Compound  System  Method  Remark  Result
SiO2 in the α-cristobalite phase with 4.9 F atoms per nm² on its (101) facet  recoil ejection of Si from the surface, kick along the outward normal to the Si atom, which has 4 Si-O bonds to the surface and lies 2.44 Å below the highest atom, 1.63 nm² cell at 0 K  r2SCAN molecular dynamics  not checked against measurements; it probably has to squeeze past another atom  energy threshold for recoil-induced ejection (E_thr) 30.9 eV; minimum recoil energy for ejection over the removal energy at frozen geometry 1.43
hydrogen-terminated Si0.5Ge0.5 (100)-(2×1) with singly capped dimer atoms, modified by adding 2.4 × 10¹⁴ cm⁻² of HF  recoil ejection of F from the surface, kick along the outward normal to the F atom, which has 1 F-Si bond to the surface and is outermost, 1.22 nm² cell at 0 K  r2SCAN molecular dynamics  not checked against measurements; may be off, as the trajectory didn't conserve energy well  recoil ejection threshold for F leaving as F3Si 5.33 eV
rearranged form of amorphous Si3N4 with NH2 and NH, then modified (added HCl: 3.4 per nm²)  recoil ejection of SiCl(NH2) from the surface, kick along the outward normal to the group SiCl(NH2) as a whole, which has 2 Si-N bonds to the surface and whose Si lies 1.89 Å below the highest atom, 1.16 nm² cell at 0 K  r2SCAN molecular dynamics  not checked against measurements; a weaker kick already tears the group apart; a learned potential made the glass; the threshold for a recoil of one of its atoms alone could be quite different  energy threshold for recoil-induced ejection (E_thr) 17.3 eV; minimum recoil energy for ejection over the removal energy at frozen geometry 2.13
rearranged amorphous Al2O3 with OH  recoil ejection of H from the surface, kick along the outward normal to the H atom, which has 1 H-O bond to the surface and is outermost, 1.11 nm² cell at 0 K  r2SCAN molecular dynamics  not checked against measurements; a weaker kick sends it skimming sideways, and might free it in the end; a learned potential made the glass  energy threshold for recoil-induced ejection (E_thr) 6.72 eV; minimum recoil energy for ejection over the removal energy at frozen geometry 1.22